h-BN (space group P63/mmc), Mg on B's site next to O on N's site, at the measured lattice, charge -1, spin 1/2, about Cs symmetry, nucleus: N with 2 B at 1.38 to 1.39 Å and 1 Mg at 1.92 Å, 3.93 Å from the atom with the most spin, mean of 2 alike by hybrid DFT (HSE06) → ¹⁴N HFC principal value Aii (lowest in magnitude) 0.78 MHz, principal component of A(¹⁴N) with the second-largest magnitude 0.80 MHz, A(¹⁴N) principal value (largest in magnitude) 1.40 MHz, core-polarization contribution to the ¹⁴N isotropic hyperfine coupling constant -0.06 MHz
beta-Si3N4, substitutional palladium impurity at the silicon site, charge 0, spin 1, about C1 symmetry, nucleus: N with 2 Si at 1.69 Å and 1 Pd at 1.95 Å, 1.95 Å from the atom with the most spin by hybrid DFT (HSE06) (remark: the ground state is unsure) → ¹⁴N HFC principal value Aii (lowest in magnitude) -0.28 MHz, principal component of A(¹⁴N) with the second-largest magnitude 1.88 MHz, A(¹⁴N) principal value (largest in magnitude) 16.2 MHz, core-polarization contribution to the ¹⁴N isotropic hyperfine coupling constant -4.70 MHz
alpha-GaN, substitutional calcium impurity at the gallium site neighboring a substitutional germanium impurity at the gallium site, charge +1, spin 1/2, about C1 symmetry, nucleus: N with 3 Ga at 1.96 to 1.98 Å and 1 Ca at 2.25 Å, with the most spin by hybrid DFT (HSE06) → ¹⁴N HFC principal value Aii (lowest in magnitude) -7.51 MHz, principal component of A(¹⁴N) with the second-largest magnitude -7.55 MHz, A(¹⁴N) principal value (largest in magnitude) 101 MHz, core-polarization contribution to the ¹⁴N isotropic hyperfine coupling constant -36.8 MHz
wurtzite AlN (space group P6_3mc), substitutional yttrium impurity at the aluminum site neighboring a nitrogen vacancy, charge -2, spin 1/2, about Cs symmetry, nucleus: N with 4 Al at 1.86 to 1.94 Å, 4.19 Å from the atom with the most spin, mean of 2 alike by hybrid DFT (HSE06) → ¹⁴N HFC principal value Aii (lowest in magnitude) 4.16 MHz, principal component of A(¹⁴N) with the second-largest magnitude 4.30 MHz, A(¹⁴N) principal value (largest in magnitude) 6.31 MHz, core-polarization contribution to the ¹⁴N isotropic hyperfine coupling constant -0.46 MHz
zinc-blende InP, substitutional nitrogen impurity at the phosphorus site neighboring a phosphorus vacancy, charge 0, spin 1/2, about C1 symmetry, nucleus: N with 4 In at 2.22 to 2.25 Å, part of the defect, 2.25 Å from the atom with the most spin by hybrid DFT (HSE06) (remark: this charge is never the stable one) → ¹⁴N HFC principal value Aii (lowest in magnitude) 44.2 MHz, principal component of A(¹⁴N) with the second-largest magnitude 44.4 MHz, A(¹⁴N) principal value (largest in magnitude) 54.8 MHz, core-polarization contribution to the ¹⁴N isotropic hyperfine coupling constant -2.90 MHz
hafnon (HfSiO4), substitutional nitrogen impurity at the oxygen site neighboring a substitutional nitrogen impurity at the oxygen site, charge -1, spin 1/2, about C1 symmetry, nucleus: N with 1 Si at 1.65 Å and 2 Hf at 2.03 to 2.19 Å, part of the defect, 2.74 Å from the atom with the most spin by hybrid DFT (HSE06) (remark: this charge is never the stable one) → ¹⁴N HFC principal value Aii (lowest in magnitude) 3.92 MHz, principal component of A(¹⁴N) with the second-largest magnitude 4.32 MHz, A(¹⁴N) principal value (largest in magnitude) 27.1 MHz, core-polarization contribution to the ¹⁴N isotropic hyperfine coupling constant -7.54 MHz
m-HfO2, substitutional calcium impurity at the hafnium site neighboring a substitutional nitrogen impurity at the oxygen site, charge -2, spin 1/2, on the O site with 4 Hf at a mean 2.20 Å, about C1 symmetry, nucleus: N with 3 Hf at 2.14 to 2.19 Å and 1 Ca at 2.48 Å, part of the defect and with the most spin by hybrid DFT (HSE06) → ¹⁴N HFC principal value Aii (lowest in magnitude) -19.0 MHz, principal component of A(¹⁴N) with the second-largest magnitude -19.6 MHz, A(¹⁴N) principal value (largest in magnitude) 92.2 MHz, core-polarization contribution to the ¹⁴N isotropic hyperfine coupling constant -37.6 MHz